First-principles data

Task: estimate the PBE+D3(BJ) result for a wurtzite zinc monoxide(10-10) slab (P6_3mc, No. 186) (11.2 Å thick film) (remark: doubtful: it includes the strain energy of another functional's geometry).
Answer: E_surf 1.20 J m⁻²

Q: What does PBE give for a 2H-aluminum monophosphide(10-10) slab (13.5 Å thick film)?
A: The E_surf is 0.79 J m⁻².